First-principles data

compound; case; theory; remark; binding energy relative to the solute's most stable bulk Ru site, negative when bound [eV]
interstitial O at the asymmetric 86° grain boundary (8 -9 1 5)/(4 -3 -1 -15) in hcp Ru; site ranked 136 of 143 from the most stable by a learned potential, 0.97 solute atoms per nm²; RPBE; not checked against measurements; -0.13